{"compound": "process HF + Si(OH)₃(OSiH₃) → SiH₃(OH) + SiF(OH)₃ in the aqueous phase", "system": "undissociated molecules at 1 mol/L in pure water, no explicit solvent", "method": "DLPNO-CCSD(T)/CBS//B3LYP-D4 plus ωB97M-V/SMD solvation", "remark": "checked against only a few measurements; the continuum hydrates HF too weakly", "Gibbs energy of reaction at 25 °C [kJ/mol]": -28.0}
{"compound": "unsupported 5-cation-layer HfO₂ (-111) slab cleaved from the monoclinic P21/c phase", "system": "with 1 NH3 taken up on each face per 44 Å² cell", "method": "r2SCAN+rVV10", "remark": "not checked against measurements", "change from the bulk in the spacing between cation layers 1 and 2 (counted from the surface, mean of both faces) [%]": 0.3, "change from the bulk in the spacing between cation layers 2 and 3 (counted from the surface, mean of both faces) [%]": 0.0}
{"compound": "amorphous ternary oxide containing indium and gallium in a mole ratio of 1 to 1", "system": "O vacancy (charge +1; the missing O was bonded to 2 In and 1 Ga; nearest metals Ga at 1.7 Å, In at 1.9 Å, In at 2.7 Å, Ga at 3.1 Å and Ga at 3.2 Å)", "method": "LAK on r2SCAN geometries", "remark": "not checked against measurements; a learned potential made the glass; this form is never the stable one in HSE06", "standard deviation of the whole ESR pattern from In, Ga and H hyperfine splittings [mT]": 138.4, "standard deviation of the whole ESR pattern from In, Ga and H hyperfine splittings (without the nucleus that adds most) [mT]": 55.6, "participation ratio of the spin (as a share of a cell of about 180 atoms)": 0.042}
{"compound": "amorphous ternary oxide containing indium and zinc in a mole ratio of 1 to 1", "system": "Zn atom (bonded to 5 O; to 4 O without the defect; 3.95 Å from the defect) at interstitial H (charge -1; as a hydroxyl; nearest metals In at 2.6 Å, In at 2.6 Å, Zn at 2.7 Å, In at 2.7 Å and In at 2.9 Å)", "method": "r2SCAN meta-GGA", "remark": "such values missed their lab check; a learned potential made the glass; it may ionize in a larger cell; metals trap two of the electrons, and in HSE06 such forms are almost never as stable as charge +1", "quadrupole coupling C_Q of ⁶⁷Zn [MHz]": 10.7, "field-gradient asymmetry η": 0.55}
{"compound": "rutile TiO₂ with 1 Ti replaced by Er and 1 O by F in a supercell of 8 formula units", "system": "lowest arrangement found, stress-free, space group Cm, the ideal rutile cell's axes a ≤ b, single domain at 0 K and fixed strain", "method": "DFT (PBEsol)", "remark": "the same calculation in r2SCAN+rVV10 missed its lab check; undoped rutile TiO2 comes out much too soft", "lowest principal static permittivity": 42.3, "middle principal static permittivity": 76.0, "highest principal static permittivity": 106}
{"compound": "the reaction SiCl3OC(CH3)(CHC(CH3)(O))* → SiCl2OC(CH3)(CHC(CH3)(O))* + Cl* on Ru/Si-terminated CsCl-type RuSi(110)", "method": "harmonic transition-state theory on optB88-vdW//rev-vdW-DF2", "remark": "the same calculation in rev-vdW-DF2 missed its lab check on barriers", "log10 of the backward rate constant in s⁻¹ (300 °C, per site at unit coverages)": -2.3, "log10 of the reaction probability per collision from the gas (300 °C)": -3.1}
{"compound": "H_i near the Si₃N₄/GaN interfaces (polar faces of GaN)", "system": "2.5 Å into the amorphous Si3N4 from interface 2, the N face, (000-1), of GaN against Si3N4, bonded to 1 N at charge +1, bonded to 1 Si at charge -1", "method": "r2SCAN meta-GGA", "remark": "one site in one model; a metastable level in HSE06; the H stays a proton, with its electrons on the stack's own atoms; its depth differs with its charge; the same calculation in HSE06 missed its lab check", "transition level above valence band of GaN (0/-1) [eV]": 1.99}
{"compound": "amorphous InGaZnO4 of low density (4.75 g/cm³)", "system": "O atom (neighbours Zn at 1.95 Å (which has 4 O), In at 2.09 Å (5 O), In at 2.09 Å (3 O); 3.78 Å from the defect) at an O vacancy holding one H (charge 0; as H on metal; the missing O was bonded to 2 In and 1 Ga; nearest metals Ga at 1.7 Å, In at 1.9 Å, Ga at 3.3 Å, In at 3.4 Å and Zn at 3.7 Å)", "method": "HSE06 on r2SCAN geometries", "remark": "not checked against measurements; a learned potential made the glass; this form is never the stable one in HSE06", "isotropic ¹⁷O hyperfine coupling [MHz]": -85.0, "principal ¹⁷O hyperfine value (smallest in size) [MHz]": -73.0, "principal ¹⁷O hyperfine value (middle in size) [MHz]": -74.0, "principal ¹⁷O hyperfine value (largest in size) [MHz]": -108}
{"compound": "wz-GaN:Li,Si with 4.17% Li and 8.33% Si as percentages of all cation sites", "system": "stress-free, one quasi-random Ga42Si4Li2N48 cell", "method": "r2SCAN+rVV10", "volume per cation site [Å³]": 22.17, "c/a ratio": 1.626, "mean internal parameter u": 0.3768}
{"compound": "reaction Ti(CH3NCH2)(N(CH3)2)2(Cp)* → Ti(N(CH3)2)2(Cp)* + CH3NCH2* on Al-terminated Al3Ti(110)", "method": "optB88-vdW//rev-vdW-DF2", "remark": "this method puts whole depositions too far uphill", "reaction energy (each species adsorbed separately) [eV]": -0.99}
{"compound": "aqueous conversion of [Cd(C2H4O7P2)(H2O)4]²⁻ (distorted octahedral, singlet, ligand bound by 2 phosphoryl O, protonated at alcohol O) to [Cd(C2H5O7P2)(OH)(H2O)2]²⁻ (trigonal bipyramidal, singlet, ligand bound by 2 phosphoryl O, protonated at alcohol O and phosphoryl O)", "system": "balanced by liquid water; ligand, in any protonation state: 1-hydroxyethane-1,1-diphosphonate", "method": "LC-ωPBE-D3(BJ)/SMD//B3LYP-D4 with no outer waters", "remark": "not checked against measurements", "standard Gibbs energy change at 25 °C [kJ/mol]": -3.8}
{"compound": "gaseous SnH3(OMe)", "system": "name: trihydrido(methoxo)tin", "method": "ωB97M-V without VV10//ωB97X-D3(BJ)", "remark": "not checked against measurements", "mean static electronic polarizability [Å³]": 8.60}